Simulation summary

Within HISS, a Ge dangling bond (backed by two Si and one Ge) near the interface of SiO2 on relaxed Si0.75Ge0.25(001) (1.4 Å into the Si0.75Ge0.25 from interface 1, total charge 0, reaction: Ge• + HF → Ge-F + H) (remark: one path at one site in one model; the released atom ends up bonded, not free; not checked against measurements) is found to have an initial-state energy relative to the isolated neutral dangling bond and gas-phase HF of -0.05 eV, a TS energy referenced to the separated reactants, neutral dangling bond and gas-phase HF of 1.93 eV and a relative energy of the final state (zero: separated neutral dangling bond and HF gas molecule) of 0.63 eV.